[rev-vdW-DF2] anatase-type TiO2 with a clean exposed (101) plane, ordered monolayer of the alcohol C8H18O (R-OH → RO* + H*, R = octyl, H* on a surface anion) (remark: not checked against measurements; a small difference, which magnifies errors; at one density or more, protons moved, so the layer isn't quite the equation's product): differential reaction energy per molecule from 2.58 to 3.45 molecules/nm² (negative = favorable) = -1.3 eV, differential reaction energy per molecule from 3.45 to 5.17 molecules/nm² (negative = favorable) = -1.7 eV
[r2SCAN+rVV10] NH2/NH-terminated amorphous Si3N4 (4.3 NH2/nm², 4.3 NH/nm²), inhibitor layer of ethanol (bound by EtOH → C2H5O* + H*, opening a bond of the surface), 1.16 nm² surface unit cell (remark: this method missed its lab check on layers' densities and losses; one patch of a glass that a learned potential made; sensitive to the site; the slab has a lower form; this layer may not form): reaction energy per added molecule from 0 to 0.9 per nm² = -1.98 eV
[optB88-vdW//r2SCAN+rVV10] amorphous MoO3, OH coverage 4.1 nm⁻² (native MoOx model), inhibitor layer of ethanol (bound by EtOH + OH* → C2H5O* + H2O), 1.46 nm² surface unit cell (remark: r2SCAN+rVV10 missed its lab check on layers' densities and losses; one patch of a glass that a learned potential made): reaction energy per added molecule from 0 to 0.7 per nm² = -0.41 eV, reaction energy per added molecule from 0.7 to 1.4 per nm² = -0.23 eV, reaction energy per added molecule from 1.4 to 2 per nm² = -0.13 eV, reaction energy per added molecule from 2 to 2.7 per nm² = -0.11 eV, reaction energy per added molecule from 2.7 to 3.4 per nm² = -0.16 eV, reaction energy per added molecule from 3.4 to 4.1 per nm² = 0.28 eV
[r2SCAN+rVV10] bare TiN(100) surface, inhibitor layer of trimethoxy(propyl)silane (bound by Si(nPr)(OMe)3 → SiC5H13O2* + CH3O*), 1.78 nm² surface unit cell (remark: this method missed its lab check on layers' densities and losses; its electronic state is in doubt): reaction energy per added molecule from 0 to 0.6 per nm² = -1.93 eV, reaction energy per added molecule from 0.6 to 1.1 per nm² = -2.08 eV, reaction energy per added molecule from 1.1 to 1.7 per nm² = -1.75 eV, reaction energy per added molecule from 1.7 to 2.2 per nm² = -0.07 eV
[rev-vdW-DF2] clean Mo(110), ordered monolayer of the phosphonic acid C10H6F17O3P (R-PO(OH)2 → RPO3H* + ½ H2, R = 1H,1H,2H,2H-perfluorodecyl) (remark: not checked against measurements; a small difference, which magnifies errors): differential reaction energy per molecule from 2.38 to 2.86 molecules/nm² (negative = favorable) = -3.8 eV, differential reaction energy per molecule from 2.86 to 3.58 molecules/nm² (negative = favorable) = -3.4 eV
[r2SCAN+rVV10 on rev-vdW-DF2 geometries] Si(100)-(2×1):H with one H per dimer Si, ordered monolayer of the alkyne C12H5F17 (Si-H* + R-C≡CH → Si-CH=CHR*, R = 1H,1H,2H,2H-perfluorodecyl) (remark: not checked against measurements; a small difference, which magnifies errors): differential reaction energy per molecule from 2.26 to 3.38 molecules/nm² (negative = favorable) = -3.1 eV
[optB88-vdW//r2SCAN+rVV10] amorphous SiO2 with a methylated surface, used as a model of SiOCH, having 2.8 Si-CH3 and 1.4 OH per square nanometer, inhibitor layer of dichlorodimethylsilane (bound by SiMe2Cl2 + H* → SiC2H6Cl* + HCl), 1.45 nm² surface unit cell (remark: r2SCAN+rVV10 missed its lab check on layers' densities and losses; another form might fill its gaps; one patch of a glass that a learned potential made; the slab may have a lower form; this layer may not form): reaction energy per added molecule from 0 to 0.7 per nm² = -0.53 eV, reaction energy per added molecule from 0.7 to 1.4 per nm² = 0.65 eV
[r2SCAN+rVV10 on rev-vdW-DF2 geometries] bare Ru(0001), ordered monolayer of the phosphonic acid C12H24F3O3P (R-PO(OH)2 → RPO3H* + ½ H2, R = 12,12,12-trifluorododecyl) (remark: not checked against measurements; a small difference, which magnifies errors): differential reaction energy per molecule from 3.17 to 3.97 molecules/nm² (negative = favorable) = -3.8 eV, differential reaction energy per molecule from 3.97 to 4.54 molecules/nm² (negative = favorable) = -3.7 eV